Simulation summary

Si3N4/GaN (polar faces), N dangling bond (backed by two Si) (charge +1; 3.6 Å into the amorphous Si3N4 from the interface at the Ga face (0001) of GaN; nearest its centre are N at 0.0 Å, N at 1.6 Å and Si at 1.7 Å) in a stack by PBEsol on HSE06 geometries (remark: atoms' shifts narrowly missed their lab check; one small model of the interface) → initial-state N 1s binding energy shift due to the defect, for a single atom 0.0 Å from the defect centre 1.96 eV, initial-state N 1s binding energy shift due to the defect, for a single atom 1.6 Å from the defect centre 3.14 eV, initial-state Si 2p binding energy shift due to the defect, for a single atom 1.7 Å from the defect centre 0.82 eV, initial-state Si 2p binding energy shift due to the defect, for a single atom 1.8 Å from the defect centre 1.01 eV, initial-state N 1s binding energy shift due to the defect, for a single atom 2.7 Å from the defect centre 0.68 eV, initial-state N 1s binding energy shift due to the defect, for a single atom 2.8 Å from the defect centre 0.61 eV
zincblende Al0.75Sc0.25N with 4.17% of the anion sites occupied by As, stress-free, Al36Sc12N46As2 SQS supercell, one configuration by r2SCAN+rVV10 → effective coordination number (ECN) of As 4.0, average first-shell bond length of As 2.316 angstrom